When the reaction SiH4(g) → SiH3* + H* (dissociative adsorption) at two bonded surface atoms (bare Si and bare Si) on otherwise H-terminated Si(110) (surface cell area 1.25 nm²) is calculated with HSE06-D3(BJ)//r2SCAN+rVV10 with a ωB97M-V cluster correction (remark: r2SCAN+rVV10 missed its lab check on barriers), the E_a (relative to the adsorbed state) is 0.48 eV, the apparent activation energy (TS relative to the separated reactants) is 0.08 eV, the reverse activation barrier E_a(rev) is 2.43 eV and the overall energy barrier (largest rise from any state to a later one) is 0.48 eV. When the reaction Cl* + H* → HCl(g) (recombinative desorption) at neighbouring atoms of two dimers in one row (Si-Cl and Si-H) on otherwise pristine Si(001)-2×1 surface except for one Ge atom located just underneath the site (surface cell area 2.36 nm²) is calculated with rev-vdW-DF2//r2SCAN+rVV10 (remark: r2SCAN+rVV10 missed its lab check on barriers; no saddle was found), the barrier height is 2.35 eV. When the reaction O-H* + Ru(EtCp)(dmpd) → O-Ru(dmpd)* + EtCpH (first ligand exchange; dmpd = 2,4-dimethylpentadienyl) on hydroxylated (101) surface of α-cristobalite SiO2, 4.9 OH nm⁻², all single silanols (surface cell area 1.63 nm²) is calculated with HSE06-D3(BJ)//r2SCAN+rVV10 (remark: r2SCAN+rVV10 missed its lab check on barriers), the E_a (relative to the adsorbed state) is 1.99 eV, the apparent activation energy (TS relative to the separated reactants) is 0.83 eV, the backward barrier from the adsorbed products is 0.71 eV and the overall energy barrier including desorption (largest rise from any state to a later one) is 2.79 eV. We ran RPBE//r2SCAN+rVV10 on the etch step (*N)2(*NH)Si(NH2) + H2O(g) → (*N)2Si(NH2)(OH)···*NH2 (H2O adding across the Si-N back bond (to *NH)) on β-Si3N4(0001) with 6.0 NH2 and 6.0 NH per nm² (1.50 nm² cell) (remark: r2SCAN+rVV10 missed its lab check on barriers) and found that its activation energy E_a, referenced to the adsorbed state is 2.33 eV, its energy of the transition state relative to the isolated reactants is 2.20 eV and its barrier height for the reverse reaction is 0.51 eV. When the reaction Cl* + H* → HCl(g) (recombinative desorption) at an adatom and the nearest rest atom (Ge-Cl and Ge-H) on Ge(111)-2×2 adatom surface, otherwise clean (surface cell area 1.66 nm²) is calculated with r2SCAN+rVV10 (remark: this method missed its lab check on barriers), the barrier height is 1.27 eV, the backward barrier from the adsorbed products is 0.11 eV and the overall energy barrier including desorption (largest rise from any state to a later one) is 1.46 eV. We ran optB88-vdW//r2SCAN+rVV10 on the reaction Ru(tmm)(CO)3 → Ru(tmm)(CO)2* + CO* (Ru(tmm)(CO)3 = tricarbonyl(trimethylenemethane)ruthenium) at a full inhibitor layer of CF3COOH (bound by CF3COOH → C2O2F3* + ½ H2; 5.6 per nm²) on clean (100) surface of TiN (1.78 nm² surface unit cell) (remark: not checked against measurements; from a constrained structure, not a true saddle; its electronic state is in doubt) and found that its activation energy E_a referenced to the adsorbed state is 5.74 eV. When the reaction O-H* + SiCl4 → O-SiCl3* + HCl (first ligand exchange) on hydroxylated monoclinic HfO2(-111), with 2.3 terminal OH and 2.3 bridging OH per nm² (1.31 nm² cell) is calculated with RPBE//r2SCAN+rVV10 (remark: r2SCAN+rVV10 missed its lab check on barriers; a higher saddle may lie on the way; no saddle was found), the activation barrier from the start of the path is 0.81 eV. We ran HSE06-D3(BJ)//r2SCAN+rVV10 on the reaction C4H12NSi* + H2O → C4H13NOSi + H* at a full inhibitor layer of bis(dimethylamino)dimethylsilane (bound by SiMe2(NMe2)2 + H* → SiC4H12N* + C2H7N; 1.4 per nm²) on Cu2O(100) surface bearing 5.6 bridging OH groups per nm², representing the native oxide of copper (1.43 nm² surface unit cell) (remark: r2SCAN+rVV10 missed its lab check on layers' densities and losses) and found that its activation energy E_a referenced to the adsorbed state is 1.82 eV, its apparent barrier (transition state vs. separated reactants) is 1.28 eV, its reaction energy from the separated reactants to the adsorbed products is -0.01 eV, its ΔE_rxn (separated reactants → separated products) is 1.10 eV and its reaction energy for desorption of the gaseous product is 1.10 eV. We ran rev-vdW-DF2//r2SCAN+rVV10 on the reaction AlCl3(g) → AlCl2* + Cl* (dissociative adsorption; AlCl2 goes to the Si atom and Cl to the C atom) at an atom of a step's edge and a top atom bonded to it (bare Si and bare C) on otherwise hydrogen-covered (000-1) face of 4H-SiC with bilayer steps (surface cell area 2.62 nm²) (remark: r2SCAN+rVV10 missed its lab check on barriers) and found that its E_a (relative to the adsorbed state) is 2.75 eV, its apparent activation energy (TS relative to the separated reactants) is -0.37 eV and its reverse activation barrier E_a(rev) is 0.69 eV.